Task: estimate the SCAN+rVV10 result for YIr4B4 (P42/n).
Answer: density of states within about 0.4 eV of the Fermi level 0.283 states/eV per atom

Task: estimate the DFT (PBEsol) result for substitutional Ca on the Ba site in Ba2PdCuAl6 (R-3m) (sublattice concentration 1/8).
Answer: density of states within about 0.4 eV of the Fermi level 0.315 states/eV per atom

Task: estimate the r2SCAN-L result for Nb substituting for Sc in Sc2Hf2Co3 (R-3m) (1 in 8).
Answer: density of states within about 0.4 eV of the Fermi level 0.690 states/eV per atom

Task: estimate the DFT (r2SCAN) result for a neutral Nb vacancy (site 1 of 2) in HfNb2VN4 (P3m1) (32-atom simulation cell).
Answer: density of states within about 0.4 eV of the Fermi level 0.354 states/eV per atom

Q: What does hybrid DFT (HSE06) give for a neutral Pd vacancy (next to 12 Au) in Pd3Au7 (C2/m) (30-atom simulation cell)?
A: The density of states within about 0.4 eV of the Fermi level is 0.259 states/eV per atom.

Q: What does sX-LDA give for the neutral H interstitial in Ca4Al3Si (Pmm2) (32-atom simulation cell)?
A: The density of states within about 0.4 eV of the Fermi level is 0.476 states/eV per atom.

Q: What does HISS give for a neutral C vacancy in dititanium carbide (Ti2C) (P-3m1) (27-atom simulation cell)?
A: The density of states within about 0.4 eV of the Fermi level is 0.536 states/eV per atom.

Task: estimate the hybrid DFT (HSE06) result for a neutral Si vacancy (site 1 of 3) in Si3CGe2 (Cm) (36-atom cell).
Answer: density of states within about 0.4 eV of the Fermi level 0.155 states/eV per atom